Task: estimate the r2SCAN result for BaSr4Ca5 (P4/mmm).
Answer: calculated E_g 0.0 eV

Task: estimate the HSE06 result for KInPaCl6 (P-31c, #163).
Answer: calculated E_g 3.4 eV

Q: What does HSE06 give for CsPb2F5 (I4/mmm, #139)?
A: The calculated E_g is 4.8 eV.

Q: What does r²SCAN+rVV10 give for TlInAl2Cl8 (R-3)?
A: The calculated E_g is 4.5 eV.